DFT results

formula  system  theory  remark  shortest edge length of the pseudo-cubic unit cell [Å]  intermediate edge length of the pseudocubic cell [Å]  longest cell edge in the pseudocubic setting [Å]
monoclinic P21/c Hf0.5Zr0.5O2 co-doped with Lu (3.12%) and Ta (3.12%) on the cation sublattice  σ = 0, single SQS configuration, Hf15Zr15LuTaO64  r²SCAN  not checked against measurements  5.135  5.203  5.312